We ran ωB97M-V//ωB97X-D3(BJ) on gaseous V(CF3)Cl3 (name: trichloro(trifluoromethyl)vanadium) and found that its V 3d share of the extra electron's orbital in the relaxed anion is 78 %, its Cl 3p share of the extra electron's orbital in the relaxed anion is 18 % and its root-mean-square radius of the extra electron's orbital in the relaxed anion is 1.3 Å.

When gaseous VOCl3 (name: trichlorooxovanadium) is calculated with ωB97M-V//ωB97X-D3(BJ), the V 3d share of the extra electron's orbital in the relaxed anion is 72 %, the Cl 3p share of the extra electron's orbital in the relaxed anion is 23 % and the root-mean-square radius of the extra electron's orbital in the relaxed anion is 1.4 Å.

We ran ωB97M-V//ωB97X-D3(BJ) on gaseous VS2 (name: vanadium disulfide) and found that its V 3d share of the extra electron's orbital in the relaxed anion is 83 %, its S 3p share of the extra electron's orbital in the relaxed anion is 13 % and its root-mean-square radius of the extra electron's orbital in the relaxed anion is 1.2 Å.

We ran ωB97M-V//ωB97X-D3(BJ) on gaseous VO2F (name: fluorodioxovanadium) and found that its V 3d share of the extra electron's orbital in the relaxed anion is 70 %, its V 4s share of the extra electron's orbital in the relaxed anion is 17 %, its O 2p share of the extra electron's orbital in the relaxed anion is 11 % and its root-mean-square radius of the extra electron's orbital in the relaxed anion is 1.2 Å.